First-principles data

rhombohedral LaCuO3, +1.2% uniaxial strain along [11-20] by WC → mean density of states in a window of roughly ±0.2 eV centred on E_F 0.275 states/eV per atom, energy relative to the unstrained structure 0.239 meV atom⁻¹, axial stress under uniaxial loading (tensile positive) 1.249 GPa
Pb3 Se3 Sn1 Te1 in R3m by GFN1-xTB (tight binding) → volume 29.4 Å³ per atom